compound & space group & system & method & remark & harmonic average of the effective mass of holes over crystal directions [mₑ] \\
\hline
BaSrTiPbO$_{6}$ & #25 & +0.8% equibiaxial strain in (001) & DFT (PBE) & doubtful & 1.329 \\